Simulation summary

According to PBE+D3(BJ), hexagonal ZnGeN₂ in #187 (lattice fixed to that of ZnSiN₂) has an electronic density of states near the Fermi level (within about 0.2 eV) of 0.376 states/eV per atom and an average band velocity magnitude at E_F of 3.260 10⁵ m/s.
According to GGA-PBEsol, cubic ScAs in #225 (lattice fixed to that of ScSb) has an electronic density of states near the Fermi level (within about 0.2 eV) of 0.139 states/eV per atom.
According to vdW-DF2, orthorhombic Sr₃Ni₂O₅ in #71 has an electronic density of states near the Fermi level (within about 0.2 eV) of 0.477 states/eV per atom, a near-E_F spin polarization of -57.89 % and a largest local magnetic moment (spin contribution) of 0.395 Bohr magnetons.
According to GGA-PBE, rhombohedral TaWB₂ in #166 has an electronic density of states near the Fermi level (within about 0.2 eV) of 0.352 states/eV per atom and an average band velocity magnitude at E_F of 5.075 10⁵ m/s.